Within r2SCAN meta-GGA, the (100) surface of Ti3CN2 (P4/nmm) (7.5 Å film) is found to have a γ_surf of 3.27 J m⁻².
Within r²SCAN+SOC, the (100) surface of calcium zinc platinum germanide CaZnPtGe2 (I-4m2) (6.2-Å-thick slab) is found to have a WF of 3.98 eV.
A molybdenum substitutional on hafnium (MoHf) in Hf2PSe2 (R-3m) (substituted fraction x = 1/14) was studied in vdW-DF3-opt1 (remark: doubtful: it includes the strain energy of another functional's geometry), where its substitution energy equals 2.42 eV.
BaPdInSn2 (I4mm) was studied in HSE06 hybrid DFT, where its calculated Eg equals 0.00 eV.